DFT results

## zinc-blende carborundum, Zn_Si, neutral, 2 unpaired electrons, 1e20 defects/cm³
HSE06 (partly with r2SCAN force constants) + T-matrix and Boltzmann transport results
remark: the same calculation in r2SCAN missed its lab check; leaves out scattering by the defect's spin or reorientation; rough, as its spin state depends on the k-points
mean phonon-defect scattering rate τ⁻¹ at 2 THz from the force-constant perturbation VK alone: 0.91 ns⁻¹
mean phonon-defect scattering rate τ⁻¹ at 3 THz from the force-constant perturbation VK alone: 6.1 ns⁻¹
mean phonon-defect scattering rate τ⁻¹ at 4 THz from the force-constant perturbation VK alone: 32 ns⁻¹
mean phonon-defect scattering rate τ⁻¹ at 6 THz from the force-constant perturbation VK alone: 250 ns⁻¹
mean phonon-defect scattering rate τ⁻¹ at 8 THz from the force-constant perturbation VK alone: 150 ns⁻¹
mean phonon-defect scattering rate τ⁻¹ at 12 THz from the force-constant perturbation VK alone: 79 ns⁻¹

## wurtzite ZnO (P63mc), Sn on Zn's site, charge +2, no free-carrier scattering, 1e20 defects/cm³
PBEsol (partly with r2SCAN force constants) + T-matrix and Boltzmann transport results
remark: the same calculation in r2SCAN missed its lab check on dopants that give free carriers; the defect's scattering is probably a little low; the change in the bonds probably reaches beyond the atoms calculated
mean phonon-defect scattering rate τ⁻¹ at 1.5 THz from the force-constant perturbation VK alone: 2.7 ns⁻¹
mean phonon-defect scattering rate τ⁻¹ at 2 THz from the force-constant perturbation VK alone: 12 ns⁻¹
mean phonon-defect scattering rate τ⁻¹ at 3 THz from the force-constant perturbation VK alone: 38 ns⁻¹
mean phonon-defect scattering rate τ⁻¹ at 4 THz from the force-constant perturbation VK alone: 30 ns⁻¹

## α-gallium sesquioxide, N_O, charge -1, no free-carrier scattering, 1e20 defects/cm³
r2SCAN + T-matrix and Boltzmann transport results
remark: this method missed its lab check on dopants that give free carriers; the defect's scattering is probably a little low
mean phonon-defect scattering rate τ⁻¹ at 1.5 THz from the force-constant perturbation VK alone: 0.11 ns⁻¹
mean phonon-defect scattering rate τ⁻¹ at 2 THz from the force-constant perturbation VK alone: 0.45 ns⁻¹
mean phonon-defect scattering rate τ⁻¹ at 3 THz from the force-constant perturbation VK alone: 5.5 ns⁻¹
mean phonon-defect scattering rate τ⁻¹ at 4 THz from the force-constant perturbation VK alone: 29 ns⁻¹
mean phonon-defect scattering rate τ⁻¹ at 6 THz from the force-constant perturbation VK alone: 21 ns⁻¹
mean phonon-defect scattering rate τ⁻¹ at 8 THz from the force-constant perturbation VK alone: 42 ns⁻¹